First-principles data

We ran r2SCAN meta-GGA on GaCsH2 (Pnma, no. 62) and found that its elastic constant (C11) is 23.3 GPa, its elastic constant (C12) is 7.9 GPa, its elastic constant (C13) is 10.8 GPa, its elastic constant (C22) is 55.3 GPa, its elastic constant (C23) is 8.8 GPa and its elastic constant (C33) is 19.0 GPa.
We ran r2SCAN meta-GGA on Al2CoTa6 (P-62m, no. 189) and found that its elastic constant (C11) is 341 GPa, its elastic constant (C12) is 120 GPa, its elastic constant (C13) is 153 GPa, its elastic constant (C33) is 288 GPa and its elastic constant (C44) is 109 GPa.